1. TiGe3C4 (P3m1, No. 156): GFN1-xTB (tight binding) (remark: without LO-TO splitting) highest-frequency Γ mode without LO–TO splitting 743 cm-1